Calculated properties

## antipolar Pbca phase of HfO$_{2}$ with 75% of the cations replaced by Zr, layer by layer, in adjacent cation planes normal to the b axis of the ferroelectric phase, stress-free, Zr24Hf8O64 cell
HSE06 on r2SCAN+rVV10 geometries results
remark: not checked against measurements
highest occupied state relative to that of the ferroelectric Pca2_1 phase (anion alignment): -0.13 eV
conduction band edge relative to that of the polar Pca21 phase, with levels aligned at the anions: -0.18 eV

## zinc-blende AlP, substitutional Zn impurity at the Al site, charge -1, no free-carrier scattering, 1e20 defects/cm³
r2SCAN + T-matrix and Boltzmann transport results
remark: this method missed its lab check on dopants that give free carriers; the defect's scattering is probably a little low
average phonon-defect relaxation rate 1/τ at 1 THz, force-constant change only: 0.0062 ns⁻¹
average phonon-defect relaxation rate 1/τ at 1.5 THz, force-constant change only: 0.033 ns⁻¹
average phonon-defect relaxation rate 1/τ at 2 THz, force-constant change only: 0.12 ns⁻¹
average phonon-defect relaxation rate 1/τ at 3 THz, force-constant change only: 1.9 ns⁻¹
average phonon-defect relaxation rate 1/τ at 4 THz, force-constant change only: 20 ns⁻¹
average phonon-defect relaxation rate 1/τ at 6 THz, force-constant change only: 28 ns⁻¹

## first transition state in the aqueous cleavage of the Si-N bond of Si(NH2)2F-NHSiH3 (a cluster model of silicon nitride) by water, 6 further explicit waters, in pure water, associative path; at this point: Si-O forms
B3LYP-D4/C-PCM results
Si–N_LG distance (LG: leaving group): 1.718 Å
magnitude of the unstable-mode frequency: 63 cm^-1
interatomic distance r(Si-O) for the developing bond: 2.539 Å
forming bond–leaving group bond angle: 82 °

## the reaction Ru(C2H5)Cp(CO)* → RuCp(CO)* + C2H5* on Ru(10-15)
optB88-vdW//rev-vdW-DF2 results
remark: the same calculation in rev-vdW-DF2 missed its lab check; the barrier may be far too high, as the path may not begin at the reactant's lowest pose
energy barrier for the surface reaction from the adsorbed initial state: 0.63 eV

## SiO$_{2}$ (amorphous, Si-CH$_{3}$ coverage 4.1 nm⁻²), etch step (*O)2Si(CH3)2 + H2O(g) → (*O)Si(CH3)2(OH) + *OH (H2O breaking the Si-O back bond), at the Si that starts bonded to O at 1.64, O at 1.65, C at 1.84 and C at 1.85 Å, whose 1.64 Å bond breaks, 1.45 nm² cell
HSE06-D3(BJ)//r2SCAN+rVV10 results
remark: one patch of a glass that a learned potential made; one site of one small amorphous model
calculated electronic band gap of the thin slab prior to the step, with surface states included: 6.96 eV
vacuum-aligned HOMO level of the starting slab: -7.94 eV
lowest unoccupied orbital energy of the initial slab on the absolute vacuum scale: -0.98 eV
calculated electronic gap of the thin slab model at the TS geometry, counting surface states: 6.21 eV

## a-InGaZnO (In:Ga:Zn = 1:3:6), O atom (bonded to 2 Ga and 1 Zn; 3.80 Å from the defect) at an O vacancy (charge +2; the missing O was bonded to 1 In, 1 Ga and 1 Zn; nearest metals Ga at 2.3 Å, Zn at 2.4 Å, In at 2.5 Å, Ga at 2.7 Å and Zn at 3.2 Å)
HSE06 on r2SCAN geometries results
remark: such values missed their lab check; a learned potential made the glass
¹⁷O quadrupolar coupling constant C_Q: 6.32 MHz

## activated complex in the gas-phase reaction between SiCl(CH$_{3}$)$_{3}$ and cyclic CH$_{2}$SiH$_{2}$CH$_{2}$SiH$_{2}$ yielding Si(CH$_{3}$)$_{3}$(CH$_{2}$SiH$_{2}$CH$_{2}$SiH$_{2}$Cl), singlet path; second reactant: a molecular model of a carbosilane ring of two Si; surface modeled: a low-k organosilicate
ωB97X-D3(BJ) results
remark: another of the model's groups binds in the highest saddle, which may lie too low
Si···Cl separation in the nascent bond: 2.85 Å
Si–Cl Mayer bond order (forming bond): 0.19

## amorphous LaAlO$_{3}$ network, reaction La-O + H2O → La-OH + H-O of one molecule with one La-O bond, at one 2.5 Å bond picked for a low transition state, with the attacked La bonded to 6 O, and the leaving O to 1 Al and 3 La at angles of 91°, 111° and 141° to the bond, in the product
r2SCAN+rVV10 results
remark: a learned potential made the glass; other bonds change too; the attacked bond doesn't fully break
net Bader charge of the lanthanum atom under attack: 2.18 e
q$_{Bader}$(leaving O): -1.35 e
QTAIM charge of the molecule's O atom: -1.36 e
net atomic charge of the transferred H from Bader analysis: 0.61 e